Computed values

Compound  Symmetry  Case  Theory  Result
NaPoSe2  I41/amd  (001) surface, 11.9 Å film  PBEsol  computed band gap 0.00 eV
CsScHgF6  P312  neutral hydrogen in an interstitial position (H(i)), 27-atom cell  PBEsol  net spin moment of the cell 1 μB; largest spin moment on one atom 0.294 μB